According to GGA-PBE, a (11-20)-oriented NiFe surface (#187) (8.6 Å film) (remark: doubtful: it includes the strain energy of another functional's geometry) has a surface energy of 2.44 J m⁻².